r2SCAN on r2SCAN+rVV10 geometries gives a surface Ru atom (bonded to 9 Ru, and to 2 O of the adsorbate; 0.1 Å above the adsorbate-free surface's top heavy atom) beside reacted O2 (split into 2 × O (on Ru)) on pristine ruthenium (0001) substrate (adsorbed at a surface density of 0.99 × 10¹⁴ per cm²) (remark: other products may be lower) a ground-state Bader charge of Ru of 0.43 e and a Bader charge on Ru in the core-hole state, including the charge of the hole of 0.11 e. r2SCAN on r2SCAN+rVV10 geometries gives a surface Ru atom (bonded to 6 Al and 4 Ru, and to C of the adsorbate; 0.1 Å above the adsorbate-free surface's top heavy atom) beside intact adsorbed Mo(CO)6 on bare RuAl(110) (coverage 1.00 per nm²) (remark: at best metastable, as a reacted form is lower) a ground-state Bader charge of Ru of -1.35 e and a Bader charge on Ru in the core-hole state, including the charge of the hole of -1.29 e.